| formula | space group | case | measured | method | remark | result |
|---|---|---|---|---|---|---|
| Bi3S4 | No. 12 | - | - | rev-vdW-DF2 | - | volume 26.1 Å³/atom |
| tin monotelluride | - | free-standing 2D crystal | - | HSE06@PBE | - | calculated smallest direct gap 0.838 eV |
| Cs2PdH6 | No. 225 | - | - | PET-MAD-S 1.6 (machine-learned potential) | - | longitudinal speed of sound in a polycrystal 2.206 km/s; transverse speed of sound in a polycrystal 1.029 km/s; elastic Debye temperature 126.9 K |
| Al4BAs4Sb | No. 160 | - | - | MACE-MPA-0 (machine-learned potential) | - | volume 22.7 Å³/atom |
| ordered Zr0.5Ti0.5Co | No. 123 | P4/mmm ordering, 33% unlike pairs | - | DFT-PBEsol | - | density of states within about 0.4 eV of the Fermi level 1.036 states/eV per atom; energy relative to the Fm-3m order -32.87 meV/atom |
| Ti3CoPd2Ge3 | No. 38 | - | - | PET-OMat-S (machine-learned potential) | - | bulk modulus 150 GPa |
| CsKMoOF5 | Imm2 | -2% biaxial strain in the (010) plane | - | DFT-PBEsol | - | volume 18.9 Å³/atom |
| TaVO5 | No. 26 | under biaxial strain of +3% in the (001) plane | - | DFT-PBEsol | - | energy relative to the unstrained cell 6.334 meV/atom; mean in-plane stress, positive in tension 2.522 GPa |
| lithium gallium nitride | No. 206 | -3% biaxial strain in (110), no Poisson relaxation | unstrained Li3GaN2 (cubic, Ia-3): band gap = 4.15 eV | DFT-PBEsol | - | calculated smallest direct gap 2.519 eV |
| LiF5 | No. 141 | - | - | DFT-r2SCAN | - | density 2.490 g/cm³; mean distance to the nearest neighbour 1.739 Å; lattice constant a 5.504 Å; lattice constant c 8.974 Å; mean distance from the Li site to its 12 nearest neighbours 2.589 Å |
| NbAg4 | No. 12 | - | - | DFT-PBEsol | - | transverse speed of sound in a polycrystal 1.897 km/s; elastic Debye temperature 249.2 K |
| Mg3Hg3Se5Te | No. 156 | - | - | DFT-HSE06 | doubtful: the gap is so narrow that the bands may be inverted | mean electron mass 0.08 m_e |